| Crystal | Space group | Case | Functional | Result |
|---|---|---|---|---|
| CdGa4As4Se | R3m | electrons | HSE06 with spin–orbit coupling | maximum power factor divided by relaxation time at 300 K with a Seebeck coefficient magnitude of at least 100 μV/K 0.98 ×10¹⁰ W/(m K² s); maximum power factor divided by relaxation time at 600 K with a Seebeck coefficient magnitude of at least 100 μV/K 2.7 ×10¹⁰ W/(m K² s) |
| Y3In3ZrSe8 | R-3m | electrons | HSE06 with spin–orbit coupling | thermoelectric power at 900 K and a carrier density of 1e+18 cm⁻³ 118 uV/K; thermoelectric power at 900 K and a carrier density of 1e+19 cm⁻³ -270 uV/K; thermoelectric power at 900 K and a carrier density of 1e+20 cm⁻³ -243 uV/K; thermoelectric power at 900 K and a carrier density of 1e+21 cm⁻³ -106 uV/K |
| NiMnTeO6 | P42nm | - | r2SCAN+U and HSE06 | highest polar longitudinal optical phonon frequency 774 cm-1 |
| monoclinic LiErO2 | - | electron carriers | DFT-HSE06 | thermoelectric power at 300 K and a carrier density of 1e+18 cm⁻³ -393 uV/K; thermoelectric power at 300 K and a carrier density of 1e+19 cm⁻³ -204 uV/K; thermoelectric power at 300 K and a carrier density of 1e+20 cm⁻³ -64 uV/K |
| C6H4Cl2MnN2 | P21/c | - | r2SCAN+rVV10 | Mn-projected ⟨ω_ph⟩ 155 cm-1; C-projected ⟨ω_ph⟩ 844 cm-1; N-projected ⟨ω_ph⟩ 609 cm-1; H-projected ⟨ω_ph⟩ 1673 cm-1; Cl-projected ⟨ω_ph⟩ 164 cm-1 |
| triclinic Sn2GeF6 | P-1 | holes | HSE06 with spin–orbit coupling | max. power factor/τ (T = 300 K) 10 ×10¹⁰ W/(m K² s); max. power factor/τ (T = 600 K) 19 ×10¹⁰ W/(m K² s); max. power factor/τ (T = 900 K) 25 ×10¹⁰ W/(m K² s) |
| monoclinic Ta2VO6 | C2/m | 300 K | r2SCAN+U | 50% thermal conductivity accumulation frequency at 100 nm grain size 83 cm-1; 90% thermal conductivity accumulation frequency at 100 nm grain size 417 cm-1 |
| LiInSe2 | Pna21 | at 300 K | r2SCAN+rVV10 | 50% thermal conductivity accumulation frequency at 100 nm grain size 39 cm-1; 90% thermal conductivity accumulation frequency at 100 nm grain size 80 cm-1 |
| monoclinic Ga2TiO5 | P21 | holes | HSE06 with spin–orbit coupling | thermoelectric power at 600 K and a carrier density of 1e+18 cm⁻³ 714 uV/K; thermoelectric power at 600 K and a carrier density of 1e+19 cm⁻³ 516 uV/K; thermoelectric power at 600 K and a carrier density of 1e+20 cm⁻³ 322 uV/K; thermoelectric power at 600 K and a carrier density of 1e+21 cm⁻³ 153 uV/K |
| brannerite cadmium metavanadate | - | - | DFT-r2SCAN | E_f -2.30 eV atom⁻¹ |
| monoclinic Na3SnSi3O9F | C2/m | 600 K | DFT-r2SCAN | cubic anharmonicity of the forces at classical thermal amplitudes as a percentage of the harmonic term 21; four-phonon share of heat-carrying phonon scattering in per cent 30; tunnelling contribution as a percentage of thermal conductivity 47 |
| BaPdS2 | Cmcm | at 600 K | r2SCAN+rVV10 | 50% thermal conductivity accumulation frequency 55 cm-1; 90% thermal conductivity accumulation frequency 153 cm-1 |